Simulation summary

compound, symmetry, case, theory, theoretical VBM–CBM gap [eV]
MgSnO2, Pm, -, HSE06@PBE, 2.2
GeSiCSn, Pmn21, -1% uniaxial strain along [001], GW (G0W0@PBE), 0.6